Calculated properties

| formula | space group | case | method | result |
|---|---|---|---|---|
| CaTh4N4 | I4/m, No. 87 | - | r2SCAN meta-GGA | crystallographic density Dx 9.84 g cm⁻³; atomisation energy per atom 6.40 eV/atom; total DOS at the Fermi energy 0.527 per eV per atom |
| CaGdPt2 | P4/mmm | (111) surface | r2SCAN meta-GGA | workfunction 3.02 eV |
| Cr4Si2O9F2 | P321, No. 150 | - | r2SCAN+U+rVV10 | crystallographic density Dx 3.95 g cm⁻³; ΔE vs. competing phases 49 meV atom⁻¹ |
| MnNiAl2 | Fm-3m, No. 225 | non-spin-polarized | r2SCAN meta-GGA | formation energy per atom -0.31 eV/atom |